Calculated properties

Within DFT (LDA), CdI2-type magnesium bromide in P-3m1, #164 (-0.5% biaxial strain in the (0001) plane) (remark: doubtful) is found to have a lowest Γ-point phonon frequency excluding acoustic modes (imaginary reported as negative) of 101.9 cm^-1.